Relaxed structures from a DFT study of B on C's site next to Ge on C's site in C (Fd-3m)

They can include metastable forms, forms that only their symmetry keeps from distorting, and reference structures, such as a clean host or a free molecule. Many lattices were held, and may come from another functional. Learned potentials proposed many of the starting structures, and made any amorphous part.

A supercell with the defect (1 B, 94 C and 1 Ge atoms, net moment 1 μB), relaxed in r2SCAN:
96
Lattice="-7.1196 3.5598 3.5598 -7.1196 -5.3397 1.7799 0 1.7799 8.8994" pbc="T T T"
C -4.01 -2.223 1.329
C -2.216 -0.443 1.314
C -4.916 -3.149 2.192
C -3.091 -1.322 2.193
C -1.345 0.437 2.219
C -4.882 0.485 2.189
C -5.927 -2.349 2.992
C -3.887 -0.306 2.997
C -7.59 -4.034 3.111
C -7.574 -0.439 3.11
C -5.786 1.353 3.105
C -2.201 1.358 3.117
C -6.721 -3.157 3.988
C -10.233 -3.106 4.005
C -8.457 -1.331 4.01
Ge -4.91 -1.324 4.018
C -6.714 0.49 3.975
C -3.076 0.488 3.991
C -8.459 2.237 3.997
C -4.895 2.229 4.006
C -11.122 -2.223 4.894
C -7.575 -2.23 4.901
C -9.347 -0.442 4.898
C -2.215 -0.445 4.894
C -7.59 1.365 4.893
C -3.988 1.356 4.901
C -5.785 3.114 4.893
B -5.963 -0.254 5.084
C -8.45 -3.108 5.783
C -6.713 -1.368 5.829
C -13.801 -1.346 5.778
C -10.237 -1.334 5.787
C -8.463 0.449 5.789
C -1.332 0.445 5.785
C -4.851 0.493 5.833
C -6.678 2.232 5.788
C -3.107 2.235 5.786
C -7.559 -4.004 6.674
C -9.34 -2.22 6.677
C -5.786 -2.235 6.692
C -11.13 -0.45 6.676
C -7.589 -0.446 6.703
C -3.988 -0.438 6.695
C -9.345 1.339 6.678
C -2.22 1.335 6.674
C -5.779 1.362 6.701
C -7.565 3.117 6.674
C -6.671 -3.124 7.571
C -12.018 -1.339 7.566
C -8.458 -1.345 7.577
C -4.895 -1.334 7.569
C -10.209 0.411 7.578
C -6.678 0.448 7.572
C -3.108 0.446 7.575
C -8.453 2.225 7.565
C -4.896 2.239 7.58
C -6.677 4.004 7.566
C -11.122 -2.223 8.458
C -7.561 -2.234 8.451
C -12.903 -0.453 8.453
C -9.336 -0.466 8.455
C -5.784 -0.446 8.453
C -7.565 1.335 8.456
C -4.003 1.339 8.456
C -5.783 3.121 8.46
C -11.005 1.216 8.594
C -8.454 -3.117 9.343
C -6.681 -1.343 9.335
C -8.464 0.439 9.337
C -4.899 0.445 9.342
C -6.677 2.226 9.345
C -3.119 2.23 9.339
C -10.239 -1.342 9.35
C -12.001 0.407 9.385
C -10.195 2.21 9.388
C -5.786 -2.251 10.208
C -9.347 -2.229 10.229
C -7.59 -0.449 10.205
C -5.784 1.334 10.226
C -7.559 3.114 10.235
C -4.007 3.138 10.214
C -11.126 -0.466 10.257
C -9.32 1.337 10.258
C -12.014 -1.333 11.127
C -8.468 -1.34 11.12
C -10.233 0.444 11.134
C -6.721 0.428 11.084
C -8.451 2.222 11.132
C -6.671 4.011 11.116
C -12.901 -0.45 12.009
C -9.343 -0.442 12.017
C -11.122 1.334 12.016
C -9.34 3.118 12.018
C -7.56 4.892 12.004
C -12.017 0.434 12.894
C -10.237 2.226 12.907

A supercell with the defect (1 B, 94 C and 1 Ge atoms, net moment 1 μB), relaxed in HSE06:
96
Lattice="-7.1196 3.5598 3.5598 -7.1196 -5.3397 1.7799 0 1.7799 8.8994" pbc="T T T"
C -4.01 -2.223 1.33
C -2.216 -0.443 1.313
C -4.916 -3.15 2.191
C -3.091 -1.322 2.192
C -1.345 0.436 2.22
C -4.883 0.486 2.188
C -5.929 -2.35 2.99
C -3.886 -0.303 2.995
C -7.59 -4.034 3.11
C -7.574 -0.439 3.109
C -5.786 1.354 3.104
C -2.201 1.358 3.116
C -6.721 -3.158 3.988
C -10.232 -3.106 4.004
C -8.456 -1.331 4.009
Ge -4.909 -1.327 4.015
C -6.715 0.491 3.971
C -3.076 0.489 3.992
C -8.458 2.237 3.996
C -4.895 2.229 4.006
C -11.122 -2.223 4.894
C -7.575 -2.231 4.9
C -9.347 -0.442 4.898
C -2.215 -0.445 4.895
C -7.589 1.365 4.893
C -3.987 1.356 4.901
C -5.785 3.114 4.893
B -5.968 -0.249 5.09
C -8.45 -3.108 5.783
C -6.714 -1.371 5.831
C -13.8 -1.346 5.778
C -10.237 -1.333 5.787
C -8.462 0.449 5.789
C -1.332 0.445 5.785
C -4.849 0.495 5.834
C -6.678 2.232 5.788
C -3.107 2.236 5.786
C -7.56 -4.004 6.674
C -9.339 -2.22 6.677
C -5.785 -2.236 6.693
C -11.13 -0.45 6.676
C -7.588 -0.446 6.703
C -3.987 -0.439 6.695
C -9.345 1.339 6.678
C -2.22 1.335 6.675
C -5.779 1.363 6.702
C -7.565 3.117 6.674
C -6.671 -3.125 7.571
C -12.018 -1.339 7.566
C -8.458 -1.345 7.577
C -4.895 -1.334 7.569
C -10.209 0.411 7.578
C -6.677 0.448 7.572
C -3.107 0.446 7.576
C -8.453 2.225 7.565
C -4.896 2.24 7.58
C -6.677 4.004 7.566
C -11.123 -2.223 8.458
C -7.561 -2.234 8.451
C -12.904 -0.453 8.453
C -9.336 -0.467 8.455
C -5.785 -0.446 8.454
C -7.565 1.335 8.456
C -4.003 1.339 8.456
C -5.783 3.121 8.46
C -11.004 1.215 8.597
C -8.454 -3.117 9.343
C -6.681 -1.343 9.335
C -8.464 0.439 9.337
C -4.899 0.445 9.342
C -6.677 2.226 9.345
C -3.119 2.23 9.339
C -10.239 -1.342 9.35
C -12.002 0.406 9.386
C -10.195 2.211 9.389
C -5.786 -2.251 10.208
C -9.346 -2.23 10.229
C -7.59 -0.449 10.205
C -5.784 1.334 10.226
C -7.56 3.115 10.235
C -4.006 3.138 10.213
C -11.125 -0.466 10.258
C -9.32 1.336 10.258
C -12.014 -1.333 11.127
C -8.467 -1.341 11.119
C -10.232 0.444 11.134
C -6.721 0.428 11.083
C -8.451 2.223 11.132
C -6.671 4.011 11.116
C -12.901 -0.45 12.009
C -9.343 -0.442 12.017
C -11.122 1.334 12.016
C -9.339 3.118 12.019
C -7.561 4.892 12.004
C -12.016 0.434 12.894
C -10.237 2.226 12.906

A supercell with the defect (1 B, 94 C and 1 Ge atoms, net moment 1 μB), relaxed in PBEsol:
96
Lattice="-7.1196 3.5598 3.5598 -7.1196 -5.3397 1.7799 0 1.7799 8.8994" pbc="T T T"
C -4.01 -2.224 1.33
C -2.217 -0.442 1.313
C -4.915 -3.15 2.191
C -3.091 -1.324 2.192
C -1.345 0.436 2.22
C -4.883 0.485 2.189
C -5.93 -2.352 2.989
C -3.885 -0.304 2.993
C -7.59 -4.034 3.11
C -7.574 -0.439 3.11
C -5.786 1.353 3.105
C -2.201 1.359 3.116
C -6.721 -3.157 3.989
C -10.233 -3.106 4.005
C -8.456 -1.331 4.009
Ge -4.912 -1.323 4.019
C -6.716 0.492 3.973
C -3.076 0.488 3.992
C -8.459 2.238 3.996
C -4.895 2.228 4.006
C -11.122 -2.223 4.894
C -7.574 -2.23 4.901
C -9.347 -0.442 4.898
C -2.216 -0.445 4.894
C -7.591 1.366 4.894
C -3.988 1.356 4.901
C -5.784 3.114 4.893
B -5.965 -0.252 5.087
C -8.45 -3.108 5.783
C -6.715 -1.369 5.831
C -13.8 -1.346 5.778
C -10.237 -1.334 5.787
C -8.462 0.449 5.789
C -1.332 0.445 5.785
C -4.848 0.494 5.834
C -6.678 2.232 5.788
C -3.107 2.236 5.786
C -7.56 -4.004 6.674
C -9.339 -2.22 6.677
C -5.786 -2.235 6.692
C -11.13 -0.45 6.675
C -7.589 -0.445 6.703
C -3.988 -0.438 6.695
C -9.346 1.338 6.678
C -2.22 1.335 6.674
C -5.78 1.362 6.701
C -7.566 3.117 6.674
C -6.671 -3.125 7.571
C -12.018 -1.338 7.566
C -8.458 -1.346 7.577
C -4.895 -1.334 7.569
C -10.209 0.41 7.576
C -6.678 0.447 7.572
C -3.107 0.446 7.576
C -8.453 2.225 7.565
C -4.896 2.24 7.58
C -6.677 4.004 7.566
C -11.123 -2.223 8.458
C -7.56 -2.235 8.451
C -12.903 -0.452 8.453
C -9.336 -0.467 8.455
C -5.784 -0.446 8.453
C -7.565 1.335 8.456
C -4.003 1.339 8.456
C -5.784 3.121 8.46
C -11.002 1.213 8.595
C -8.454 -3.117 9.343
C -6.681 -1.342 9.335
C -8.465 0.439 9.337
C -4.899 0.445 9.342
C -6.678 2.226 9.345
C -3.119 2.23 9.339
C -10.239 -1.342 9.351
C -12.002 0.407 9.385
C -10.195 2.211 9.388
C -5.786 -2.251 10.207
C -9.346 -2.23 10.229
C -7.59 -0.449 10.205
C -5.784 1.334 10.227
C -7.56 3.115 10.235
C -4.006 3.139 10.213
C -11.125 -0.466 10.258
C -9.319 1.336 10.258
C -12.014 -1.333 11.127
C -8.467 -1.34 11.12
C -10.232 0.444 11.134
C -6.721 0.429 11.084
C -8.45 2.223 11.132
C -6.671 4.011 11.116
C -12.901 -0.45 12.009
C -9.342 -0.442 12.017
C -11.122 1.334 12.016
C -9.339 3.118 12.018
C -7.56 4.892 12.004
C -12.016 0.434 12.894
C -10.237 2.226 12.906

A supercell with the defect (1 B, 94 C and 1 Ge atoms, net moment 1 μB), relaxed in RPBE:
96
Lattice="-7.1196 3.5598 3.5598 -7.1196 -5.3397 1.7799 0 1.7799 8.8994" pbc="T T T"
C -4.01 -2.224 1.33
C -2.216 -0.443 1.313
C -4.915 -3.15 2.191
C -3.091 -1.324 2.193
C -1.345 0.436 2.22
C -4.883 0.485 2.189
C -5.929 -2.352 2.989
C -3.885 -0.304 2.994
C -7.59 -4.035 3.11
C -7.573 -0.439 3.11
C -5.786 1.353 3.105
C -2.201 1.359 3.116
C -6.721 -3.157 3.989
C -10.232 -3.106 4.005
C -8.456 -1.331 4.009
Ge -4.913 -1.322 4.02
C -6.715 0.491 3.974
C -3.076 0.488 3.992
C -8.459 2.238 3.996
C -4.895 2.228 4.006
C -11.122 -2.223 4.894
C -7.574 -2.23 4.901
C -9.347 -0.442 4.898
C -2.216 -0.445 4.894
C -7.59 1.365 4.894
C -3.988 1.355 4.901
C -5.784 3.114 4.893
B -5.967 -0.25 5.089
C -8.45 -3.107 5.784
C -6.714 -1.369 5.831
C -13.8 -1.346 5.778
C -10.237 -1.334 5.786
C -8.462 0.449 5.789
C -1.332 0.445 5.785
C -4.849 0.494 5.834
C -6.678 2.232 5.788
C -3.107 2.235 5.786
C -7.56 -4.004 6.674
C -9.339 -2.22 6.677
C -5.786 -2.235 6.692
C -11.13 -0.45 6.675
C -7.589 -0.445 6.703
C -3.988 -0.439 6.694
C -9.346 1.339 6.678
C -2.22 1.335 6.674
C -5.78 1.362 6.701
C -7.566 3.117 6.674
C -6.671 -3.125 7.571
C -12.018 -1.338 7.566
C -8.458 -1.345 7.577
C -4.895 -1.334 7.569
C -10.209 0.41 7.576
C -6.678 0.447 7.572
C -3.107 0.446 7.576
C -8.453 2.225 7.565
C -4.896 2.24 7.58
C -6.677 4.004 7.566
C -11.123 -2.223 8.458
C -7.56 -2.235 8.451
C -12.903 -0.452 8.453
C -9.336 -0.467 8.455
C -5.784 -0.446 8.453
C -7.566 1.335 8.456
C -4.003 1.338 8.456
C -5.784 3.121 8.46
C -11.002 1.213 8.596
C -8.454 -3.117 9.343
C -6.681 -1.343 9.335
C -8.464 0.439 9.337
C -4.899 0.445 9.342
C -6.678 2.226 9.345
C -3.119 2.23 9.339
C -10.239 -1.342 9.35
C -12.002 0.407 9.385
C -10.195 2.211 9.388
C -5.786 -2.251 10.207
C -9.346 -2.23 10.229
C -7.59 -0.449 10.205
C -5.784 1.334 10.227
C -7.56 3.115 10.235
C -4.006 3.139 10.213
C -11.125 -0.466 10.258
C -9.319 1.336 10.258
C -12.014 -1.333 11.127
C -8.467 -1.34 11.12
C -10.232 0.444 11.134
C -6.721 0.429 11.084
C -8.45 2.223 11.132
C -6.671 4.011 11.116
C -12.901 -0.45 12.009
C -9.342 -0.442 12.017
C -11.122 1.334 12.016
C -9.34 3.118 12.018
C -7.56 4.892 12.004
C -12.016 0.434 12.894
C -10.237 2.226 12.906
